According to LAK on r²SCAN geometries, a Ga atom (bonded to 4 O; 3.47 Å from the defect) at interstitial H (charge -1; as a hydroxyl; nearest metals Zn at 2.5 Å, In at 2.8 Å, Ga at 2.9 Å, In at 2.9 Å and Ga at 3.5 Å) in low-density non-crystalline InGaZnO4 (mass density 4.75 g/cm³) (remark: such values missed their lab check; a learned potential made the glass; it may ionize in a larger cell; metals trap two of the electrons, and in HSE06 such forms are almost never as stable as charge +1; includes a lasting rearrangement of the glass) has a ⁷¹Ga quadrupole coupling constant (C_Q) of -8.6 MHz.